TaMo2BC (Pmc21) / r2SCAN / density ρ: 11.29 g/cc / mean nearest-neighbour distance: 2.330 angstrom / length of lattice vector a: 3.066 angstrom / b-axis lattice constant: 6.138 angstrom / c lattice constant: 6.184 angstrom / average distance from B to the nearest atom: 2.379 angstrom
In2Mn2Nb3Ta (I4/mmm) / r2SCAN / density ρ: 9.767 g/cc / mean nearest-neighbour distance: 2.692 angstrom / length of lattice vector a: 5.908 angstrom / c lattice constant: 15.57 angstrom / average nearest-neighbor distance around Nb (CN = 4): 2.613 angstrom / average nearest-neighbor distance around Ta (CN = 4): 2.599 angstrom